First-principles data

Within PET-OMat-S (machine-learned potential), orthorhombic MoTa<sub>5</sub> (space group Cmmm) is found to have a shear modulus (Hill average) of 38.35 GPa, a Young's modulus (Hill average) of 108.0 GPa, a highest zone-centre vibration of the computed cell of 183.4 cm⁻¹, a Poisson's ratio (Hill average) of 0.408, a longitudinal speed of sound in a polycrystal of 3.980 km/s and a transverse speed of sound in a polycrystal of 1.569 km/s.